{"compound": "CuBSe2", "space_group": "Pna2_1", "system": "Cu interstitial (Cu_i)", "method": "r2SCAN with HSE06 band edges", "remark": "further charges may be stable", "number of unpaired electrons in the +1 charge state": 0.00, "number of unpaired electrons in the 0 charge state": 1, "number of unpaired electrons in the -2 charge state": 1}
{"compound": "InGaZnO4", "space_group": "P2/m", "system": "vacancy of Ga next to interstitial H, an ordered alloy", "method": "DFT-HSE06", "metastable transition level ε(1-/2-) measured from the VBM [eV]": 1.25, "metastable transition level ε(1-/2-) measured down from the CBM [eV]": 1.74}
{"compound": "Li4LaAg5", "space_group": "P4/mmm", "method": "DFT-r2SCAN", "E_f [eV/atom]": -0.16}
{"compound": "Cu2InGaTe4", "space_group": "I-4", "system": "(110) slab, outermost layer Te, subsurface CuGa, from the bulk band edges", "method": "DFT-HSE06", "ionization potential (IP) [eV]": 5.17}
{"compound": "Ti3S4", "space_group": "P6_3/m", "system": "(11-20) slab, outermost layer half a plane of S, subsurface Ti", "method": "DFT-r2SCAN", "average surface stress (f_xx + f_yy)/2 (positive in tension) [N/m]": 1.6}
{"compound": "PdSe2 (palladium diselenide)", "space_group": "P2_1/c", "system": "P incorporated on the Se sublattice (PSe), in the growth limit that most favours this defect", "method": "r2SCAN+rVV10 with HSE06 band edges", "remark": "further charges may be stable", "formation energy at the VBM for charge state -1 [eV]": 1.53}
{"compound": "β-silicon nitride", "system": "Na interstitial migration, charge state +1", "method": "RPA+ on r2SCAN's orbitals", "remark": "In this method r2SCAN's two structures are level within 0.03 eV, so they probably aren't its own minimum and saddle, and its own barrier may be higher; this method missed its lab check", "migration energy along the [0 0 1] direction [eV]": 0.01}
{"compound": "Co3Ga2Al", "space_group": "P4/mmm", "system": "(100) slab, outermost layer 3 Co, subsurface Ga2Al and, on the other side, outermost layer Ga2Al, subsurface 3 Co", "method": "DFT-r2SCAN", "avg. surface energy γ_s [J/m^2]": 2.41, "azimuthally averaged mean surface stress (tensile > 0) [N/m]": 2.6}
{"compound": "hexagonal antiperovskite Ba3BiN", "system": "(10-10) slab, outermost layer Bi, subsurface Ba, from the bulk band edges", "method": "r2SCAN+rVV10", "conduction band minimum below the vacuum level [eV]": 2.25}
{"compound": "PbAl2O4 (lead aluminate)", "space_group": "Ama2", "system": "(100) slab, outermost layer half a plane of PbO, subsurface AlO, from the bulk band edges", "method": "DFT-r2SCAN", "conduction band minimum below the vacuum level [eV]": 2.61}
{"compound": "Hg2ZnTe3", "space_group": "Cc", "system": "(101) surface, ending in Te over Hg2ZnTe", "method": "r2SCAN+rVV10", "avg. surface energy γ_s [J/m^2]": 0.31, "azimuthally averaged mean surface stress (tensile > 0) [N/m]": 0.3}
{"compound": "WC-type niobium nitride", "system": "dilute Au solute", "method": "DFT-r2SCAN", "remark": "it replaces Nb; with a chemical potential of -1.63 eV for the replaced atom", "enthalpy of dissolution of the solute from its elemental form [eV]": 4.12}
{"compound": "Mn4Co11Ga5", "space_group": "R-3m", "system": "neutral Mn vacancy (VMn), Wyckoff position 6c at (0, 0, 0.2), Mn-rich limit", "method": "DFT-r2SCAN", "remark": "ends as Co on Mn's site beside a vacancy of Co", "E_form [eV]": 1.45}
{"compound": "ErPdSn", "space_group": "P-62m", "system": "neutral Sn vacancy (VSn), in the tin-rich limit", "method": "DFT-r2SCAN", "remark": "ends as Pd on Sn's site beside a vacancy of Pd", "E_form [eV]": 2.38}
{"compound": "Ca5Ga2Sb6", "space_group": "Pbam", "system": "Te incorporated on the Sb sublattice (TeSb), Wyckoff position 4h (0.16, 0.09, 0.5)", "method": "DD-RSH-CAM", "transition level ε(1+/0) measured from the VBM [eV]": 0.33, "transition level ε(1+/0) measured down from the CBM [eV]": 0.01}
{"compound": "Hf3TaC4", "space_group": "R-3m", "method": "DFT-r2SCAN", "density of states at the Fermi level with spin-orbit coupling [per eV per atom]": 0.21, "cohesion energy calculated with SO coupling [eV/atom]": 8.01}